Simulation summary

Bi2TaSbO10 (space group P4mm) by DFT (PBEsol) -> volume 20.8 Å³/atom